Formula	Space group	System	Theory	Remark	Result
tetragonal AuAg2Sn	#119	-	PBEsol	-	N(E) within ~0.2 eV of E_F 0.237 states/eV per atom; avg. Fermi velocity v_F 9.392 10⁵ m/s; G_H 21.03 GPa; E_Hill 59.23 GPa; elastic stiffness constant C11 131.7 GPa; elastic stiffness constant C12 81.89 GPa
MgY8S4	I4/m	(101) surface, 3.7 Å film	r2SCAN	-	N(E) within ~0.2 eV of E_F 1.268 states/eV per atom
monoclinic Rb4Hg2O(110) slab	#12	12.3 Å film	HISS	-	N(E) within ~0.2 eV of E_F 0.384 states/eV per atom
tetragonal EuCuOSe(100) slab	#129	7.8 Å film	PBEsol	-	N(E) within ~0.2 eV of E_F 1.487 states/eV per atom; near-E_F spin polarization 89.17 %; highest spin moment of any atom 6.220 μ_B
cubic ScIrCoIn	#216	-	OFR2	-	N(E) within ~0.2 eV of E_F 0.417 states/eV per atom; avg. Fermi velocity v_F 2.829 10⁵ m/s
cubic ScAuCuGa(110) slab	#216	8.9 Å film	EV93	-	N(E) within ~0.2 eV of E_F 0.458 states/eV per atom
tetragonal Pd4Au3Al	#139	-	PBEsol	-	N(E) within ~0.2 eV of E_F 0.207 states/eV per atom; G_H 49.89 GPa; E_Hill 137.4 GPa; elastic stiffness constant C11 238.3 GPa; elastic stiffness constant C12 135.1 GPa; elastic stiffness constant C13 178.1 GPa
tetragonal ordered Mg0.8Zn0.2Cu	#123	-	HSEsol	-	N(E) within ~0.2 eV of E_F 0.228 states/eV per atom
hexagonal InSnSb	#186	-	HSE06	-	N(E) within ~0.2 eV of E_F 0.359 states/eV per atom
tetragonal NiIn3(100) slab	#136	13.5 Å film	HSEsol	-	N(E) within ~0.2 eV of E_F 0.408 states/eV per atom
W3Si4	I4/mmm	(100) surface, 6.3 Å film	BLYP	-	N(E) within ~0.2 eV of E_F 0.680 states/eV per atom
HoNi2Ge2	I4/mmm	-	r2SCAN	not the ground state; doubtful: the cell isn't fully relaxed	N(E) within ~0.2 eV of E_F 3.353 states/eV per atom; near-E_F spin polarization -80.94 %; highest spin moment of any atom 3.664 μ_B
tetragonal Sc4NbCo5(110) slab	#123	8.7 Å film	PBEsol	-	N(E) within ~0.2 eV of E_F 0.839 states/eV per atom; near-E_F spin polarization 1.75 %; highest spin moment of any atom 0.228 μ_B
hexagonal Mg3Y3Au2Cu(10-10) slab	#189	6.5 Å film	HSE06	-	N(E) within ~0.2 eV of E_F 0.690 states/eV per atom
monoclinic BaCuSn(110) slab	#12	16.6 Å film	PBEsol	-	N(E) within ~0.2 eV of E_F 0.472 states/eV per atom
hexagonal MnFeAs(10-10) slab	#189	16.1 Å film	HSE06	-	N(E) within ~0.2 eV of E_F 0.314 states/eV per atom; near-E_F spin polarization 5.46 %; highest spin moment of any atom 4.000 μ_B